When NbRh₂Pd in P4/mmm, no. 123 is calculated with r²SCAN, the elastic modulus c11 is 372 GPa, the elastic modulus c12 is 189 GPa, the elastic modulus c13 is 197 GPa, the elastic modulus c33 is 376 GPa, the elastic modulus c44 is 152 GPa and the elastic modulus c66 is 146 GPa. We ran r²SCAN on NiPdGa₂ in P2₁, no. 4 and found that its elastic modulus c46 is 6.5 GPa. We ran r²SCAN on AgIn₂Ga in Amm2, no. 38 and found that its elastic modulus c44 is 11.5 GPa, its elastic modulus c55 is 17.7 GPa and its elastic modulus c66 is 20.8 GPa. When La4AgO7 in C2/m is calculated with r²SCAN, the elastic modulus c44 is 34.1 GPa, the elastic modulus c55 is 51.5 GPa, the elastic modulus c66 is 82.5 GPa, the elastic modulus c15 is -11.0 GPa, the elastic modulus c25 is -12.8 GPa and the elastic modulus c35 is 21.1 GPa.